Compound, Case, Theory, Remark, Bond dissociation energy at 0 K [eV]
the gas-phase dissociation i-C3F7CN → CF3CFCN + CF3, parent molecule: heptafluoroisobutyronitrile, ωB97M-V//ωB97X-D3(BJ), not checked against measurements, 3.48
CrH₂ → CrH + H (gas phase), -, ωB97M-V//ωB97X-D3(BJ), not checked against measurements, 2.14
RuOI → RuO + I (gas phase), -, ωB97M-V//ωB97X-D3(BJ), not checked against measurements; a ground state's spin is unsure, 2.46
cleavage of the RuI₂(CO)₃–CO bond in gas-phase RuI₂(CO)₄, -, r²SCAN-D4//ωB97X-D3(BJ), not checked against measurements, 1.40
the gas-phase dissociation GeOF → GeF + O, -, CCSD(T)//ωB97X-D3(BJ), not checked against measurements, 4.03
SiO(OH)₂ → Si(OH)₂ + O (gas phase), -, r²SCAN-D4//ωB97X-D3(BJ), not checked against measurements, 5.88
the gas-phase dissociation AlH3(NEtMe2) → AlH2(NEtMe2) + H, -, r²SCAN-D4//ωB97X-D3(BJ), not checked against measurements, 3.56
the gas-phase dissociation Ni(CO)3(SMe2) → Ni(CO)2(SMe2) + CO, -, ωB97M-V//ωB97X-D3(BJ), not checked against measurements, 0.95
gas-phase dissociation Ge(iPr)Cl3 → GeCl3 + iPr, -, r²SCAN-D4//ωB97X-D3(BJ), not checked against measurements, 2.82
the gas-phase dissociation Sn(SH) → Sn + SH, -, CCSD(T)//ωB97X-D3(BJ), not checked against measurements; an atom's spin-orbit lowering may be too small, 2.93
the gas-phase dissociation As2H4 → AsH2 + AsH2, parent molecule: diarsane, CCSD(T)//ωB97X-D3(BJ), not checked against measurements, 1.97
gas-phase dissociation SiH2(iPr) → SiH(iPr) + H, -, r²SCAN-D4//ωB97X-D3(BJ), not checked against measurements, 3.06
gas-phase dissociation RhCp(C2H4)(CO) → RhCp(CO) + C2H4, -, PBE0-D3(BJ)//ωB97X-D3(BJ), not checked against measurements; a ground state's spin is unsure, 2.07
the gas-phase dissociation InF(OH)2 → In(OH)2 + F, -, ωB97M-V//ωB97X-D3(BJ), not checked against measurements, 4.60
gas-phase dissociation RhCp(CO)(py) → RhCp(CO) + pyridine, py: pyridine, B2GP-PLYP-D3(BJ)//ωB97X-D3(BJ), not checked against measurements; a ground state's spin is unsure, 1.65
CoClBr₂ → CoBr₂ + Cl (gas phase), -, B2GP-PLYP-D3(BJ)//ωB97X-D3(BJ), not checked against measurements, 1.78